We ran MACE-MPA-0+D3(BJ) (machine-learned potential) on neutral Vac(N) (next to 2 Al and 4 Sc) in Sc3AlN4 (space group No. 12) (pure-element reservoirs, 32-atom supercell) and found that its E_form is 3.42 eV.